formula & system & theory & remark & bond length O-S [Å] & height above the adsorbate-free surface's top heavy atom [Å] \\
\hline
(111) surface of iridium with 25% of its fcc hollows occupied by oxygen in a 2×2 superstructure & O atom (bonded to S) of intact adsorbed SOCl2, at a coverage of 0.98/nm² & r²SCAN+rVV10 & at best metastable, as a reacted form is lower & 1.44 & 1.8 \\